Simulation summary

Formula; Case; Theory; Remark; Result
amorphous Si3N4 with 4.3 NH2 and 4.3 NH per nm²; "reaction N-H* + Hf(NMe2)4 → N-Hf(NMe2)3* + HNMe2 (Hf(NMe2)4 = tetrakis(dimethylamido)hafnium) at a full inhibitor layer of methanesulfonic acid (bound by MeSO3H + NH2* → CH3SO3* + NH3; 3.4 per nm²), 1.16 nm² cell, gas at 10 Pa"; transition-state theory on ωB97M-V//r²SCAN+rVV10; "not checked against measurements; its edge-sharing tetrahedra may be unusually reactive; one patch of a glass that a learned potential made; the slab has a lower form; with estimated vibrations"; "Arrhenius Ea of the reaction from the adsorbed state at 250 °C 1.89 eV; base-10 logarithm of the unimolecular rate constant from the adsorbed state in s⁻¹ at 250 °C -5.1; base-10 logarithm of the reactive sticking coefficient, 250 °C -20.3"
methylated a-SiO₂ (SiOCH model) with 2.8 Si-CH₃ and 1.4 OH per nm²; reaction phenol → OPh* + H* (by O-H scission, opening one of the surface's Si-O bonds), lateral cell area 1.45 nm², under 10 Pa of gas; transition-state theory on optB88-vdW//r²SCAN+rVV10; "r2SCAN+rVV10 missed its lab check on sticking probabilities; one patch of a glass that a learned potential made; the slab may have a lower form"; "Arrhenius Ea of the reaction from the adsorbed state at 250 °C 1.16 eV; base-10 logarithm of the unimolecular rate constant from the adsorbed state in s⁻¹ at 250 °C 1.3; lg(k_rev/s⁻¹), T = 250 °C 3.3; log10 of the one-way (forward) rate per site in s⁻¹ at 250 °C, with no reverse reaction -3.0"
amorphous Al₂O₃ with 7.2 OH per 100 Å² of surface; "reaction O-H* + MoO2Cl2 → O-MoO2Cl* + HCl at a full inhibitor layer of (dimethylamino)trimethylsilane (bound by SiMe3(NMe2) + H* → SiC3H9* + C2H7N; 2.7 per nm²), lateral cell area 1.11 nm², under 10 Pa of gas"; transition-state theory on ωB97M-V//r²SCAN+rVV10; "not checked against measurements; one patch of a glass that a learned potential made; the slab has a lower form; with estimated vibrations"; "Arrhenius Ea of the reaction from the adsorbed state at 400 °C 0.77 eV; base-10 logarithm of the unimolecular rate constant from the adsorbed state in s⁻¹ at 400 °C 6.0; lg(k_rev/s⁻¹), T = 400 °C 11.5; base-10 logarithm of the reactive sticking coefficient, 400 °C -6.3"
amorphous HfO₂ with 6.7 OH per 100 Å² of surface; reaction O-H* + SiH4 → O-SiH3* + H2, lateral cell area 1.19 nm², under 10 Pa of gas; transition-state theory on ωB97M-V//r²SCAN+rVV10; "r2SCAN+rVV10 missed its lab check on sticking probabilities; one patch of a glass that a learned potential made"; "Arrhenius Ea of the reaction from the adsorbed state at 250 °C 0.86 eV; base-10 logarithm of the unimolecular rate constant from the adsorbed state in s⁻¹ at 250 °C 2.9; lg(k_rev/s⁻¹), T = 250 °C 0.3; base-10 logarithm of the reactive sticking coefficient, 250 °C -8.2"
clean (110) facet of W; "reaction Mo(C6H6)2 → C12H11Mo* + H* (by C-H scission) at a full inhibitor layer of aniline (bound by aniline → C6H6N* + ½ H2; 2.0 per nm²), lateral cell area 1.48 nm², under 10 Pa of gas"; transition-state theory on rev-vdW-DF2//r²SCAN+rVV10; "not checked against measurements; a spectator ligand has slipped on or left its metal; an unconfirmed saddle; other bonds change too; with estimated vibrations"; "Arrhenius Ea of the reaction from the adsorbed state at 250 °C 1.04 eV; base-10 logarithm of the unimolecular rate constant from the adsorbed state in s⁻¹ at 250 °C 1.9; lg(k_rev/s⁻¹), T = 250 °C 10.3"
bare TiN(100); "reaction MoO2Cl2 → MoO2Cl* + Cl* at a full inhibitor layer of butanal (bound by butanal → C4H7O* + ½ H2; 5.6 per nm²), 1.78 nm² cell, gas at 10 Pa"; transition-state theory on rev-vdW-DF2//r²SCAN+rVV10; "not checked against measurements; from a constrained structure, not a true saddle; its electronic state is in doubt; the top may be a constrained point on the way into the layer; with estimated vibrations"; "Arrhenius Ea of the reaction from the adsorbed state at 400 °C 1.09 eV; base-10 logarithm of the unimolecular rate constant from the adsorbed state in s⁻¹ at 400 °C 4.0; log10 of the one-way (forward) rate per site in s⁻¹ at 400 °C, with no reverse reaction -5.5"
amorphous Ta₂O₅ with 4.7 OH per 100 Å² of surface; reaction O-H* + Si(nPr)(OMe)3 → O-Si(nPr)(OMe)2* + MeOH (Si(nPr)(OMe)3 = trimethoxy(propyl)silane), lateral cell area 1.27 nm², under 10 Pa of gas; transition-state theory on ωB97M-V//r²SCAN+rVV10; "r2SCAN+rVV10 missed its lab check on sticking probabilities; one patch of a glass that a learned potential made; the saddle may be that of another motion; the slab has a lower form"; "Arrhenius Ea of the reaction from the adsorbed state at 250 °C 1.28 eV; base-10 logarithm of the unimolecular rate constant from the adsorbed state in s⁻¹ at 250 °C 0.7; base-10 logarithm of the reactive sticking coefficient, 250 °C -5.2"
clean (0001) facet of Ru; "reaction RuO4 → RuO3* + O* at a full inhibitor layer of CF3COOH (bound by CF3COOH → C2O2F3* + ½ H2; 6.3 per nm²), lateral cell area 1.57 nm², under 10 Pa of gas"; transition-state theory on r²SCAN+rVV10; "not checked against measurements; from a constrained structure, not a true saddle; the inhibitors move aside, over an unknown barrier; the rate leaves out the wait in a deeper state, so may be far too fast; the top may be a constrained point on the way into the layer; with estimated vibrations"; "Arrhenius Ea of the reaction from the adsorbed state at 250 °C 2.61 eV; log10 of the forward prefactor in s⁻¹ at 250 °C, with the adsorbed state as the initial state 12.1; base-10 logarithm of the unimolecular rate constant from the adsorbed state in s⁻¹ at 250 °C -13.1; lg(k_rev/s⁻¹), T = 250 °C -38.7; base-10 logarithm of the reactive sticking coefficient, 250 °C -26.7"
H-terminated Si(100)-(2×1), one H per surface dimer atom; reaction SiH4 → SiH3* + H* (opening one of the surface's Si-Si bonds), lateral cell area 1.18 nm², under 10 Pa of gas; transition-state theory on r²SCAN+rVV10; this method missed its lab check on sticking probabilities; "Arrhenius Ea of the reaction from the adsorbed state at 250 °C 2.31 eV; log10 of the forward prefactor in s⁻¹ at 250 °C, with the adsorbed state as the initial state 12.2; base-10 logarithm of the unimolecular rate constant from the adsorbed state in s⁻¹ at 250 °C -10.1; lg(k_rev/s⁻¹), T = 250 °C -9.6; base-10 logarithm of the reactive sticking coefficient, 250 °C -23.2"
clean (111) facet of Cu; "reaction ethanedithiol → C2H5S2* + H* (by S-H scission; ethanedithiol = 1,2-ethanedithiol), lateral cell area 0.88 nm², under 10 Pa of gas"; transition-state theory on optB88-vdW//r²SCAN+rVV10; r2SCAN+rVV10 missed its lab check on sticking probabilities; "Arrhenius Ea of the reaction from the adsorbed state at 250 °C 0.30 eV; base-10 logarithm of the unimolecular rate constant from the adsorbed state in s⁻¹ at 250 °C 10.0; lg(k_rev/s⁻¹), T = 250 °C 3.9; base-10 logarithm of the reactive sticking coefficient, 250 °C 0.0"